We ran r2SCAN+rVV10 on C6H5O3N in P21/m and found that its main component V_zz of the EFG tensor at N is 4.37 ×10²¹ V/m², its EFG asymmetry parameter η at the N site is 0.28, its N quadrupolar coupling constant C_Q (absolute value) is 2.16 MHz and its highest NQR transition frequency for N is 1.77 MHz.